First-principles data

## Rb$_{2}$Ag$_{2}$TiSe$_{4}$ in C222
r2SCAN meta-GGA results
frequency of the lowest Γ-point optical mode (negative values denote imaginary frequencies): 26.68 cm⁻¹
orientationally averaged electronic relative permittivity ε$_{r}$,∞: 4.935
direction-averaged n(0): 2.222

## ScIrCoIn in F$\bar{4}$3m
GAM results
frequency of the lowest Γ-point optical mode (negative values denote imaginary frequencies): 164.1 cm⁻¹